We ran LDA on perovskite BaZrO3 with 2 Er for Zr and 1 O vacancy in 8 formula units (lowest arrangement found, stress-free, space group Pmm2, pseudocubic axes a ≤ b ≤ c) (remark: not checked against measurements) and found that its lattice parameter along the a axis is 4.144 Å, its unit cell parameter b is 4.167 Å, its c is 4.191 Å, its V per formula unit is 72.37 Å³ and its avg. ∠M–X–M (X = anion linking MX₆ octahedra) is 167.3 degrees.

We ran r²SCAN on a single C atom inserted into amorphous MoN (in one cell, at the highest saddle of the easiest endless path, with nearby atoms N 1.95, N 1.97, Mo 2.01, Mo 2.10, Mo 2.15 Å away, without zero-point energy) (remark: not checked against measurements; for H in metallic glasses such barriers are mostly above the measured ones; a learned potential made the glass) and found that its activation energy for carbon permeation per atom, relative to diamond is 3.46 eV.

When Ni–ligand bond scission in Ni(CH3NC(CH3)NCH2)* forming Ni* and CH3NC(CH3)NCH2* on NiAl(100) with Al termination is calculated with r2SCAN+rVV10//rev-vdW-DF2 (remark: this method puts whole depositions too far uphill), the energy of reaction with all species adsorbed separately is -0.19 eV.

When the Y-Y pair (Y_Hf–Y_Zr) in ordered Hf0.5Zr0.5O2 in Pc, No. 7 (polar orthorhombic phase, Hf and Zr in alternate (001) planes, charge -1, spin 1/2, about C1 symmetry, nucleus: Y with 7 O at 2.20 to 2.34 Å, part of the defect, 3.9 Å from the atom with the most spin) is calculated with r2SCAN on HSE06 geometries (remark: this charge is never the stable one), the net unpaired spin inside the atomic Voronoi polyhedron is -0.001 electrons.

We ran r2SCAN + T-matrix and Boltzmann transport on Cu on Ga's site in wurtzite GaN in P63mc (neutral, 2 unpaired electrons, averaged over directions) (remark: this method missed its lab check; leaves out scattering by the defect's spin or reorientation; rough, as it's largely extrapolated to long waves; rough, as its electronic state depends on the k-points) and found that its k_L (300 K, defect conc. 1e21 cm⁻³) is 37.4 W/(m K).

When a Si vacancy plus 2 H atoms near the interface of HfSiO4 on an Si(001) substrate (at a depth of 3.1 Å in Si, measured from interface 1 between its upper (001) face and HfSiO4) is calculated with HSE (remark: one site in one model), the net spin polarization N↑ − N↓ in charge state -2 is 0.00 μ_B.

When a Si atom (bonded to 2 F, and to N of the surface) of intact adsorbed SiF2 on bare TiN(100) surface (coverage = 0.86/nm2) is calculated with r2SCAN on r2SCAN+rVV10 geometries, the net Bader charge of the silicon atom in the ground state is 1.69 e, the QTAIM charge of Si in the presence of the core hole, including the hole's charge is 1.59 e and the adsorbate Bader electron gain in the core-hole state (overstates charge transfer) is 0.95.

When AlI3 adsorbed on Al/Rh-terminated RhAl(110) precovered with 15.8 Al per nm² (1.01 nm² cell) is calculated with optB88-vdW//rev-vdW-DF2 (remark: the same calculation in rev-vdW-DF2 missed its lab check on clean surfaces; the surface itself rearranges; an adsorbed state may be short-lived; it may split as it lands; the clean surface was searched harder than the layer), the change in adsorbate binding energy from the clean surface (positive = weakened, negative = strengthened) is 0.42 eV.

When interstitial hydrogen near the interface between amorphous La2O3 and the underlying amorphous SiO2 (4.0 Å from interface 1 in a-La2O3, bonded to 1 O for q = +2 and to 2 La for q = -1, E_F at the VBM of a-La2O3, relative to H2 molecules) is calculated with r²SCAN (remark: one site in one model; not checked against measurements), the formation energy of the defect with charge q = +1 is -2.61 eV.

We ran optB88-vdW//rev-vdW-DF2 on the reaction CH2CCHCCH2* → CH2CCHCCH* + H* on Ni/Si-terminated NiSi(010) (axes b < a < c) (remark: not checked against measurements) and found that its energy of reaction with all species adsorbed separately is 0.18 eV.

When a free-standing 0.61 nm diameter [2-1-10] nanowire of Ti in P63/mmc (5 atoms per repeat, 300 K, current along the wire) is calculated with PBEsol on rescaled r2SCAN geometries (remark: not checked against measurements; partly reconstructed from the ideal cut), the ballistic conductance G with a rigid -0.2 eV shift of the Fermi level is 3.22 G₀, the ballistic conductance G with a rigid -0.1 eV shift of the Fermi level is 3.17 G₀, the ballistic conductance G with a rigid +0.1 eV shift of the Fermi level is 3.52 G₀ and the ballistic conductance G with a rigid +0.2 eV shift of the Fermi level is 3.23 G₀.

We ran HSE06 ΔSCF on r2SCAN geometries on an In atom (neighbours O at 2.12, 2.17, 2.18, 2.21 and 2.39 Å; H at 1.82 Å; nearest metal Ga at 3.15 Å; 1.82 Å from the defect) at an O vacancy with one H 2.6 Å away (charge -1; as H on metal; the missing O was bonded to 3 In; the metals nearest to the vacant site are In at 1.9 Å, In at 2.2 Å, In at 2.3 Å, In at 2.9 Å and Zn at 3.2 Å) in amorphous In-Ga-Zn oxide (In:Ga:Zn = 10:1:1) (remark: not checked against measurements; a learned potential made the glass; it may ionize in a larger cell; metals trap two of the electrons, and in HSE06 such forms are almost never as stable as charge +1; without the cell's charged background, about 0.2 eV higher per unit of positive charge) and found that its ΔBE(In 3d) relative to the In mean in the defect-free film is -0.39 eV.

When an O atom (bonded to 4 In; 3.71 Å from the defect) at an O vacancy with one H 3.2 Å away (charge -1; as H on metal; the missing O was bonded to 1 In, 1 Ga and 1 Zn; the metals nearest to the vacant site are In at 1.7 Å, In at 2.0 Å, In at 2.3 Å, Zn at 2.3 Å and Zn at 3.7 Å) in amorphous InGaZnO_x (In/Ga/Zn molar ratio 5/1/6) is calculated with HSE06 on r2SCAN geometries (remark: such values missed their lab check; a learned potential made the glass; the structure isn't a minimum in HSE06; metals trap two of the electrons, and in HSE06 such forms are almost never as stable as charge +1), the ¹⁷O C_Q is -2.60 MHz.

When the reaction InCl(g) → InCl* (adsorption of a growth species) on clean (110) face of GaAs (lateral cell area of 1.35 nm²) is calculated with ωB97M-V//r2SCAN+rVV10 (remark: not checked against measurements), the energy of the adsorbed system relative to the separated surface and adsorbate is -1.42 eV.

We ran r2SCAN+rVV10 on the reaction Te-O + H2O → Te-OH + H-O of one molecule with one Te-O bond in TeO2 glass (one typical site, d(Te–O) = 1.86 Å, ∠Te–O–Te = 156°, attacked Te coordination 4 O, leaving O coordination 2 Te, molecule not yet present) (remark: a learned potential made the glass) and found that its net atomic charge on the attacked Te (Bader) is 2.36 e and its Bader charge q(O) of the leaving atom is -1.21 e.

When the second intermediate in the aqueous cleavage of the Si-Si bond of SiH2-SiH2 in the ring SiH2(SiH2)5 (a cluster model of amorphous silicon) by HF2⁻ (3 further explicit waters, etchant at 1 mol/L, associative path; at this point: with the bond broken and a new group on the center) is calculated with B3LYP-D4/C-PCM, the r(Si–Si_leaving) is 3.442 Å, the Si–F bond distance (new bond) is 1.671 Å and the angle between the newly bound group and the leaving group at the reaction center is 159 degrees.

When an O atom (bonded to 2 In and 1 Ga at 2.00 to 2.10 Å) in amorphous In-Ga oxide (In:Ga = 1:2) (defect-free, quenched sample 6) is calculated with HSE06 on r2SCAN geometries (remark: such values missed their lab check; a learned potential made the glass), the ¹⁷O C_Q is -3.80 MHz.

When gaseous V(acac)3 (from the crystal with space group P21/c) is calculated with r2SCAN on an unrelaxed geometry taken from a crystal, the E(S = 0) − E(S = 1) is 106 kJ/mol.

We ran ωB97M-V//r2SCAN+rVV10 on SiHMe3 adsorbed on Si0.5Ge0.5(100), with OH on each dimer's Si and H on its Ge, on alternate sides of the row (adsorbed as the whole molecule, 0.82 per square nanometre) (remark: not checked against measurements; one random arrangement of the alloy; at best metastable, as a reacted form is lower in r2SCAN+rVV10) and found that its E_slab+ads − E_slab − E_ads,free is -0.45 eV.

We ran HSE on the Ge-Hf pair (Ge_Si–Hf_Si) in beta-silicon nitride (ground-state configuration in each charge state) (remark: the pair may not be bound; its two charges lie on unlike sites or axes; not checked against measurements) and found that its (0/−2) charge transition level above the VBM is 4.38 eV, its ∂(ε(0/-2) − E_VBM)/∂P is 1 meV/GPa and its ∂(E_CBM − ε(0/-2))/∂P is 13 meV/GPa.

We ran rev-vdW-DF2//r2SCAN+rVV10 on SiMe4 adsorbed on fluorinated bixbyite In2O3(111), with 3.4 bridging F per nm² (coverage 0.56 per nm², intact) (remark: not checked against measurements) and found that its E_slab+ads − E_slab − E_ads,free is -0.52 eV.

When a Cr dopant on a Zr site (Cr_Zr) in m-zirconia (charge 0, spin 1, about C1 symmetry, nucleus: O with 1 Cr at 1.79 Å and 2 Zr at 2.25 to 2.27 Å, 1.79 Å from the atom with the most spin) is calculated with r2SCAN on HSE06 geometries (remark: in a test radical the isotropic part was over 25% off the all-electron value), the ¹⁷O A_iso is 5.38 MHz and the A_dip(¹⁷O) (A∥ = A_iso + 2A_dip) is -7.11 MHz.

We ran harmonic transition-state theory on rev-vdW-DF2 on the reaction of Co(tmeda)Cl2* with AlCl3* to form Co(tmeda)Cl* and AlCl4* on Al/Co-terminated CoAl(110) (tmeda: tetramethylethylenediamine) (remark: this method missed its lab check on barriers; the program warned about an electronic state; a lower minimum lies just before the saddle; only an estimate, as no saddle converged; further bonds break past the saddle) and found that its common logarithm of the rate constant of the forward reaction in s⁻¹ per site, at 200 °C and unit coverages is 6.9, its common logarithm of the rate constant of the forward reaction in s⁻¹ per site, at 300 °C and unit coverages is 7.6 and its common logarithm of the rate constant of the forward reaction in s⁻¹ per site, at 400 °C and unit coverages is 8.0.

When Si on Ga's site next to Zn on Ga's site in CuAu-I ordered InGaAs2 in P-4m2 (In and Ga in alternate (001) planes (the real alloy is mostly random), charge 0, atom: As with 1 Si at 2.37 Å, 1 Zn at 2.53 Å and 2 In at 2.64 Å, 2.4 Å from the defect) is calculated with r2SCAN ΔSCF (remark: such values missed their lab check; one k-point can split like atoms by about 0.3 eV), the As 3d core-level binding energy shift from the defect-free crystal is 0.08 eV, the initial-state contribution to the As 3d core-level shift relative to the perfect crystal is 0.04 eV and the screening contribution to the As 3d binding-energy shift with respect to the pristine crystal is 0.04 eV.

When an Ir dopant on an Al site (Ir_Al) in alpha-alumina in R-3c, No. 167 (charge -2, spin 1, about C3 symmetry, nucleus: Al with 6 O at 1.91 to 1.93 Å, 2.7 Å from the atom with the most spin) is calculated with HSE (remark: this charge is never the stable one; the isotropic part lacks core polarization), the isotropic ²⁷Al HFCC is -3.24 MHz and the axial part b of the aluminum-27 hyperfine interaction (A∥ = A_iso + 2b) is 0.69 MHz.

When the Al-H pair (Al_Ti–H_i) in tetragonal strontium titanate in I4/mcm, No. 140 (0 charge state, slightly distorted from Cs to C1 symmetry) is calculated with PBEsol at r2SCAN's lattice (remark: the perfect host has unstable modes in r2SCAN), the length of the defect's H-O bond is 0.990 Å, the H···O distance from the defect H atom to the nearest acceptor it points toward is 1.836 Å and the mean separation of the defect's aluminum atom from 6 neighbouring oxygen atoms is 1.924 Å.

We ran DD-RSH-CAM on a P dopant on a Se site (P_Se) in ordered ZnSe0.25S0.75 in P-43m, No. 215 (ordered alloy) (remark: a further charge may be stable; this method missed its lab check) and found that its lowest thermodynamically stable charge state is -1 e.

We ran r2SCAN-D4//ωB97X-D3(BJ) on the gas-phase protolysis Ti(N(CH3)2)2Cl2 + N2H4 → Ti(N(CH3)2)(NH2NH)Cl2 + HN(CH3)2 (remark: the same calculation in ωB97M-V missed its lab check on transition metals' reaction enthalpies) and found that its molar reaction enthalpy Δ_rH at T = 298 K is -23.5 kJ/mol.

When a Na dopant on a B site (Na_B) in cubic boron arsenide in F-43m, No. 216 (charge state -2, off-site Na (interstitial–vacancy-like), free-carrier scattering neglected, defect concentration 1×10²⁰ cm⁻³) is calculated with r2SCAN + T-matrix and Boltzmann transport (remark: this method missed its lab check on dopants that give free carriers), the average phonon-defect scattering rate at 1.5 THz due to force-constant changes only is 1.5 ns⁻¹, the average phonon-defect scattering rate at 2 THz due to force-constant changes only is 7.2 ns⁻¹, the average phonon-defect scattering rate at 3 THz due to force-constant changes only is 120 ns⁻¹, the average phonon-defect scattering rate at 4 THz due to force-constant changes only is 150 ns⁻¹, the average phonon-defect scattering rate at 6 THz due to force-constant changes only is 100 ns⁻¹ and the average phonon-defect scattering rate at 8 THz due to force-constant changes only is 94 ns⁻¹.

When Si on Al's site next to Zn on Al's site in wurtzite AlN in P63mc (charge +1, spin 1/2, about C1 symmetry, nucleus: Al with 4 N at 1.87 to 1.90 Å, 1.9 Å from the atom with the most spin) is calculated with PBEsol on HSE06 geometries, the ²⁷Al nuclear quadrupole coupling constant (NQCC) is 4.11 MHz and the net unpaired spin inside the atomic Voronoi polyhedron is 0.000 electrons.

We ran r2SCAN+rVV10 on the band of the Si-N stretch of NH bonded to Hf and Si (one mode per cell) at the reacting site after the step N-H* + Hf(NEtMe)4 → N-Hf(NEtMe)3* + HNEtMe on α-cristobalite SiO2(101) with a surface NH2 density of 4.9 nm⁻² (A_cell = 1.6 nm²) (remark: one of several forms of this termination; the product may have lower forms) and found that its average bond length for the stretching mode is 1.690 Å, its bond-projected interatomic force constant in Cartesian coordinates is 22.1 eV/Å² and its relative weight of the specified vibration in the band is 59 %.

We ran PW6B95-D3(BJ)//ωB97X-D3(BJ) on an intermediate in the formation of PtF4I2 and HF from PtF5I and HI by vapor-phase protonolysis (triplet, whose only reacting bonds are the old Pt-F and the new H-F) (remark: not checked against measurements; strong spin-orbit coupling is left out) and found that its ΔH_298 with respect to the isolated reactants is -197.7 kJ/mol.